r²SCAN+rVV10 run on SrSn2Se4 [Ama2], temperature: 300 finished: largest principal value of the r2SCAN BTE lattice thermal conductivity tensor at 300 K = 0.48 W/(m K), 300 K lattice thermal conductivity (LTC) in the lowest-κ direction from r2SCAN Boltzmann transport calculations = 0.37 W/(m K), κL,max/κL,min at 300 K (r2SCAN, BTE) = 1.30, isotopically pure average lattice thermal conductivity at 300 K (r2SCAN, BTE) = 0.42 W/(m K), mean fractional phonon linewidth ⟨Γ/ω⟩ at T = 300 K from vdW-corrected r²SCAN = 6.3 %, relative coherence contribution to the lattice thermal conductivity at 300 K (dispersion-corrected r2SCAN) = 41 %
DFT-r2SCAN run on tetragonal LiSrH₂I [I4mm] finished: E_form = -0.9 eV per atom
r²SCAN+rVV10 run on monoclinic SnHPO₃ [Cc] finished: crystallographic density Dx = 3.94 g/cm^3, decomposition energy ΔEd (compound minus competing phases) = 5 meV per atom, cohesive energy per atom = 4.65 eV per atom
DFT-r2SCAN run on monoclinic Sc₂Fe₂Ge₂C [C2/m] finished: volume per atom = 15 Å3/atom
DFT-r2SCAN run on NbTcSb [F-43m] finished: crystallographic density Dx = 8.61 g/cm^3, cohesive energy per atom = 5.22 eV per atom, density of states at the Fermi level = 1.18 per eV per atom
DFT-HSE06 run on rhombohedral LiBeF₃ [R3̄] finished: calculated Eg^dir = 10.06 eV
DFT-r2SCAN run on monoclinic Li₂NbSbO₆ [C2] finished: E_form = -2.2 eV per atom
r²SCAN, from the optical spectrum run on tetragonal Li₄Pd₂SiAs [P4̄m2] finished: plasma frequency ωp of the free electrons = 5.67 eV
an independent-particle absorption spectrum (r²SCAN+D3, shifted to HSE06's gap) run on cubic Rb₃NbS₄ [I4̄3m] (remark: on HSE06's gap) finished: Abbe no. = 10.8
DFT-HSE06 run on trigonal Li₂CeF₆ [P3̄1m] finished: calculated Eg^dir = 5.15 eV
DFT-r2SCAN run on monoclinic CuMg₂O₃ [C2/m] finished: E_form = -2.2 eV per atom
phonons alone in PBEsol, at 300 K run on tetragonal LuZrCN [P4/mmm] finished: electron λ_mfp(300 K) = 32.2 nm